First-principles data

MoHfS3 (space group P2_1/m, No. 11) by MACE-MPA-0 (machine-learned potential) → Voigt–Reuss–Hill shear modulus 51.57 GPa, VRH Young's modulus 129.3 GPa, Hill-averaged Poisson ratio 0.254, polycrystalline P-wave velocity 4.798 km/s, shear sound speed (polycrystalline) 2.756 km/s, Debye temperature ΘD from the average sound velocity 346.9 K
SrBr2 (space group P4_2/mnm, No. 136), fixed CaBr2 cell by AM05 → lowest optical phonon frequency at Γ (imaginary shown as negative) -42.22 1/cm
InTe (space group P63/mmc), +0.75% uniaxial strain along [11-20] by PBE+D3(BJ) → average lateral strain -0.187 %
HfZrPb2O6 (space group Cm, No. 8) by DFT-PBE → Debye temperature ΘD from the average sound velocity 345.0 K
SnCdLi2Si2 (space group R3m, No. 160), fixed Li2CdSnGe2 cell by DFT-PBEsol → average nearest-neighbor distance ⟨dNN⟩ 2.646 Å, average nearest-neighbor distance at the 8-coordinate Si site 2.728 Å
In2B2SbAs2P (space group Pmm2, No. 25) by DFT-PBE → cell volume per atom 21.5 A^3/atom
Fe3SO6 (space group R3, No. 146) by DFT (LDA) → E_f -1.25 eV/atom
TiBaSi3O9 (space group P-6c2, No. 188), (10-10) biaxial strain, ε = +0.5% by PET-OMat-S (machine-learned potential) → strain energy per atom 0.448 meV per atom, mean in-plane normal stress in the tension-positive convention 1.038 GPa